As1 Cs1 H2 O4 (Fdd2, #43)
functional: r²SCAN
quadrupole coupling size (H): 0.139 MHz
highest NQR line (H): 0.109 MHz
field gradient Vzz (As): -9.60 ×10²¹ V/m²
field gradient's asymmetry (As): 0.58
quadrupole coupling size (As): 72.2 MHz
highest NQR line (As): 38.1 MHz

InCrO4F (C2/m)
functional: r²SCAN
quadrupole coupling size (Cr): 3.75 MHz
highest NQR line (Cr): 1.90 MHz
field gradient Vzz (F): 8.03 ×10²¹ V/m²
field gradient's asymmetry (F): 0.88

I4 O12 Zr1 (P4/n, #85)
functional: r2SCAN+rVV10
quadrupole coupling size (I): 926 MHz
highest NQR line (I): 275 MHz

Bi1 Cl1 O2 Sr1 (Cmcm, #63)
functional: r²SCAN
quadrupole coupling size (Bi): 434 MHz
highest NQR line (Bi): 71.7 MHz
field gradient Vzz (O): 5.72 ×10²¹ V/m²
field gradient's asymmetry (O): 0.80
quadrupole coupling size (O): 3.54 MHz
highest NQR line (O): 0.967 MHz

As2 Au1 Ni1 (P-3m1, #164)
functional: r²SCAN
quadrupole coupling size (As): 28.1 MHz
highest NQR line (As): 14.1 MHz

In3 Mg2 Zn2 (Cmmm, #65)
functional: r²SCAN
quadrupole coupling size (Zn): 15.7 MHz
highest NQR line (Zn): 4.46 MHz

F6 K1 Na1 Nb1 (C2/c, #15)
functional: r²SCAN
quadrupole coupling size (Na): 1.07 MHz
highest NQR line (Na): 0.533 MHz
field gradient Vzz (Nb): -13.5 ×10²¹ V/m²
field gradient's asymmetry (Nb): 0.50
quadrupole coupling size (Nb): 104 MHz
highest NQR line (Nb): 17.0 MHz

Sr4Nb3VO12 (Im-3m)
functional: r2SCAN+U
quadrupole coupling size (Nb): 53.0 MHz
highest NQR line (Nb): 8.83 MHz
field gradient Vzz (V): 0.00 ×10²¹ V/m²

Au2 Ba1 O2 (I4₁/amd, #141)
functional: r²SCAN
quadrupole coupling size (O): 5.27 MHz
highest NQR line (O): 1.56 MHz

Mn1 Ni1 O6 Tb2 (P2₁/c, #14)
functional: r2SCAN+U
quadrupole coupling size (Mn): 9.92 MHz
highest NQR line (Mn): 2.85 MHz

B2 Ca1 F8 (C2/m, #12)
functional: r²SCAN
quadrupole coupling size (B): 0.624 MHz
highest NQR line (B): 0.312 MHz

Hf3Mn2In3 (P-62m)
functional: r²SCAN
quadrupole coupling size (Mn): 2.30 MHz
highest NQR line (Mn): 0.689 MHz
field gradient Vzz (In): -10.5 ×10²¹ V/m²
field gradient's asymmetry (In): 0.50
quadrupole coupling size (In): 195 MHz
highest NQR line (In): 31.9 MHz